First-principles data

In replacing Al in manganese aluminum (MnAl) (P4/mmm) (1/16 substitution) was studied in DFT-r2SCAN (remark: doubtful: it includes the strain energy of another functional's geometry), where its substitution energy equals 1.26 eV. Within N12, the (101) surface of Fe4Zn3 (I4/mmm) (slab thickness = 8.6 Å) is found to have a density of states within about 0.2 eV of the Fermi level of 0.913 states/eV per atom, a spin polarisation near the Fermi level of -19.93 % and a largest spin moment on one atom of 2.568 μB. Within PET-OMAD-S (machine-learned potential), a neutral missing Al atom in Al2As6Ga3In (P1) (36-atom supercell, referenced to the pure elements) is found to have a formation energy of 3.33 eV. AlGeW (I4mm) was studied in RPA@r2SCAN, where its energy of mixing from WGe2 and WAl2 in the I4/mmm structure equals -102.4 meV/atom. Ni replacing Zn in CaGeZn (P63/mmc) (1/8 substitution) was studied in vdW-DF3-opt1, where its density of states within about 0.4 eV of the Fermi level equals 0.373 states/eV per atom. The (100) surface of NiAu5 (C2/m) (17.5 Å film) was studied in DFT-HSE06, where its density of states within about 0.2 eV of the Fermi level equals 0.351 states/eV per atom. Within OFR2, a neutral missing Ti atom (site 1 of 3) in MoSi4Ti3 (Pm) (32-atom supercell, referenced to the pure elements) (remark: doubtful: it includes the strain energy of another functional's geometry) is found to have a formation energy of 2.50 eV. Within DFT-PBEsol, B substituting for P (8-fold site) in NiZrP2 (P4/nmm) (1 in 16) is found to have a substitution energy of 1.65 eV. A 2D form of AgCl3Co was studied in DFT-PBEsol, where its ionization energy equals 5.89 eV. Within SOGGA11, Si replacing Ga in AgCu2GaS4 (I-42m) (1/4 substitution) (remark: doubtful: it includes the strain energy of another functional's geometry) is found to have a substitution energy of -0.53 eV. Within DFT-r2SCAN, AgAu4Mn (P4/mmm) (remark: not the ground state) is found to have a net magnetic moment of 0.74 μB/atom. I replacing Se (site 1 of 3) in ordered Cd0.875Zn0.125S0.625Se0.375 (P3m1) (1/9 substitution) was studied in PET-OMAD-S (machine-learned potential), where its substitution energy equals 0.56 eV. Within r2SCAN+D3(BJ)-ATM, Al2Ge2O8Sr (P-3) is found to have a volume of 14.5 Å³/atom. Within HLE17, Bi replacing Ca in a sheet of CaIMgSb (1/8 substitution) (remark: doubtful: the moment doesn't fit the electron count, so bands are partly filled on this k-mesh) is found to have a net spin moment of the cell of 0.778 μB and a largest spin moment on one atom of 0.296 μB. The (10-10) surface of In2Rh2Sn (P-3m1) (slab thickness = 11.5 Å) was studied in r2SCAN+SOC (remark: doubtful: it includes the strain energy of another functional's geometry), where its surface energy equals 1.39 J/m2. A 2D form of SSe9Sn3Ti2 (Cm) (1 layer thick) was studied in HSE06+D3(BJ), where its density of states within about 0.2 eV of the Fermi level equals 0.167 states/eV per atom. Within DFT-HSE06, Ca replacing Mg in MgO3Zn2 (C2221) (1/8 substitution) (remark: doubtful: it includes the strain energy of another functional's geometry) is found to have a substitution energy of 0.04 eV. The (10-10) surface of Ca6NiAs2 (P-62m) (13.6 Å film) was studied in DFT-PBEsol, where its density of states within about 0.2 eV of the Fermi level equals 0.511 states/eV per atom. Si replacing Ga in Ga2LaPd5Y (P4/mmm) (1/8 substitution) was studied in DFT-HSE06, where its density of states within about 0.4 eV of the Fermi level equals 0.385 states/eV per atom. Within r2SCAN+D3(BJ)-ATM, the (010) surface of AlCdCuTe3 (Cm) (slab thickness = 8.7 Å) is found to have a surface energy of 0.42 J/m2. Within DFT-HSE06, ordered CdSe0.875Te0.125 (Pm) is found to have a lattice constant a of 7.151 Å, a lattice constant b of 8.769 Å and a lattice constant c of 7.589 Å. The (100) surface of BeCdSe2 (Pna21) (10.1 Å film) was studied in TASK, where its calculated smallest direct gap equals 3.284 eV. Within HSEsol, a 2D form of phosphorus (P) (P-3m1) (N = 3 layers) is found to have a calculated smallest direct gap of 2.295 eV. In the lab, P (black phosphorus (phosphorene), Cmce) shows a band gap of 2.0 eV (monolayer, direct, approximate). Within PBEsol+DMFT, 2H-MoSe2 (P63/mmc) is found to have a largest lasting moment of a d shell in the paramagnet of 0.000 μB and a largest instantaneous moment of a d shell of 1.755 μB.